crystal & symmetry & case & functional & remark & result \\
\hline
ZrHf₂Se₄Te₂ & P3m1, No. 156 & at a pressure of 2 GPa & r2SCAN+rVV10 & - & density of states within about 0.2 eV of the Fermi energy 0.168 states/eV per atom \\
PbCd4Se5 & I-4 & - & LDA & doubtful & hole effective mass (harmonic mean over directions) 0.853 m0 \\
Ga₂InB₂P₅ & R3m, No. 160 & - & M06-SX & - & calculated band gap 0.8 eV \\
SnRhBaGe₂ & I4mm, No. 107 & same cell size and shape as BaNiSnGe₂ & AM05 & - & density of states within about 0.2 eV of the Fermi energy 0.336 states/eV per atom \\
VW₅N₆ & P6̄m2, No. 187 & - & MACE-MPA-0 (machine-learned potential) & - & bulk elastic modulus 449 GPa \\
Y3CoNi2 & P4/mmm & - & PBEsol & without LO-TO splitting & ω_max(Γ) 193 cm^-1 \\
PtV₂C & R3m, No. 160 & - & PET-OMat-S (machine-learned potential) & - & C44 83.03 GPa; Poisson's ratio (Voigt–Reuss–Hill average) 0.298; longitudinal wave velocity of the polycrystalline aggregate 5.806 km s⁻¹; v_t (polycrystal) 3.115 km s⁻¹; Debye temperature (elastic) 453.2 K \\
InB₃P₂As₂ & Amm2, No. 38 & - & LDA & - & density of states within about 0.2 eV of the Fermi energy 0.050 states/eV per atom \\